Computed values

| Formula | Space group | Case | Theory | Remark | Electron effective mass [m_e] |
|---|---|---|---|---|---|
| Ag2LiScCl6 | Fm-3m | at 3 GPa | AM05 | - | 0.33 |
| YSi₂NbO₈ | I4̄ | +0.75% biaxial strain in the (100) plane | GGA-PBE | doubtful: the k-points may have missed a band edge, or a crossing of bands | 4.45 |
| ordered Cs₀.₇₅Rb₁.₂₅O | R3m | - | RPBE | - | 0.39 |
| ordered Mg₁.₅Zn₀.₅SiO₄ | R3̄m | +0.8% biaxial strain in the (0001) plane | GGA-PBEsol | - | 0.33 |
| strontianite (strontium carbonate) | Pnma | - | GLLB-SC | - | 1.43 |
| LaBiAl2O6 | P42/mcm | at 8 GPa | r²SCAN | - | 0.48 |
| BeZn3S4 | P3m1 | -1% biaxial strain in the (11-20) plane | r²SCAN | - | 0.24 |
| anatase hafnium oxide | - | - | DFT-LDA | - | 0.58 |
| ordered Cd₀.₅Zn₀.₅S | P3m1 | at 6 GPa | r²SCAN+SOC | - | 0.19 |
| AlB3As4 | P-6m2 | - | r²SCAN+rVV10 | - | 0.31 |
| ordered LiGa₀.₅Al₀.₅O₂ | C2/m | -3% biaxial strain in the (010) plane | GGA-PBE | - | 0.49 |
| ordered Ca₀.₅Sr₀.₅TiO₃ | Amm2 | - | GGA-PBEsol | - | 0.63 |
| Hf₃S₄Se₂ | Cm | +1% biaxial strain in the (010) plane | GGA-PBE | doubtful | 0.52 |
| SnHfMg₄Si₂N₈ | P1 | - | GGA-PBE | - | 0.34 |
| Si3C5 | Cm | on the lattice of Ge3C5 | rev-vdW-DF2 | - | 0.57 |
| PbSnF2Br2 | P4mm | on the lattice of PbSnF2Cl2 | r²SCAN | - | 0.38 |
| ordered ScIn₀.₅Ga₀.₅O₃ | R3 | +1.5% biaxial strain in the (0001) plane | r²SCAN+rVV10 | - | 0.43 |
| ordered Cd₀.₅Zn₀.₅S₀.₅Se₀.₅ | P3m1 | +1.5% biaxial strain in the (0001) plane | GGA-PBEsol | - | 0.10 |
| BAl₂NP₂ | P3m1 | - | MS2 | doubtful: the gap is so narrow that the bands may be inverted | 0.34 |
| gallium nitride | - | free-standing 2D crystal | GGA-PBEsol | - | 0.23 |
| lithium hydroxide | P4/nmm | +2% biaxial strain in the (001) plane | DFT-LDA | - | 0.66 |
| ordered Ga₀.₅Al₁.₅O₃ | R3 | on the lattice of ScAl3O6 | GGA-PBE | - | 0.36 |
| Cs2SnPbCl3Br3 | Pm | at 4.5 GPa | LAK | - | 0.26 |
| ordered Mg₀.₅Zn₀.₅O | Cm | +4.5% uniaxial strain along [010], other dimensions held | BLYP | - | 0.26 |